First-principles data

bcc K (001) surface, slab thickness = 13.0 Å / LDA / specific surface energy 0.3 J m-2; vs measured: K (bcc, Im-3m): mean surface energy 0.149 J/m²
BiCaS2F, Br on the S site (4-fold site) in a sheet, doped with 12.5% bromine / PBE (remark: doubtful) / vacuum work function 5.2 eV
ordered W0.75Mo0.25Si2 [Cmmm], neutral vacancy on the W sublattice (site 2 of 2), 36-site supercell, all Δμ = 0 relative to the elemental phases / PBE / E_f 3.0 eV
ordered Cd0.5Hg0.5S (100) surface [Pca21], slab thickness = 7.2 Å / HSE06@PBE / valence band maximum below the vacuum level 6.4 eV
Mg3Se2S [Cmc21] / GLLB-SC / average electron effective mass 0.26 m0
ordered Hg0.5Mg0.5Te [R3m] / r2SCAN / unit-cell parameter a 4.624 Å / length of lattice vector c 22.43 Å / density ρ 5.757 g/cc / average nearest-neighbour interatomic distance 2.813 Å / shortest interatomic distance d_min 2.800 Å
Ni3RuCoSi10 [Imm2] / r2SCAN / average volume per atom 13 Å^3/atom
ordered Ga0.2Al0.8As [Imm2] / AM05 / average electron effective mass 0.09 m0
GaP, slab model of the (110) surface, roughly 12 Å in thickness, outermost P sites occupied by Sb / PW91 / computed lowest direct bandgap 0.697 eV
Si2Se3S [C2] / PBE / K_0 21 GPa
Zn5MgO6 [P31m], Cl on the O site (site 2 of 3), substitution level 1/18 / SCAN (remark: doubtful: it includes the strain energy of another functional's geometry) / substitutional energy 2.7 eV
SnAu [Cmcm], Al on the Sn site, 1-in-16 doping, with -1.5% equibiaxial strain parallel to (11-20) / PBEsol / DOS within ~0.4 eV of E_F 0.361 states/eV per atom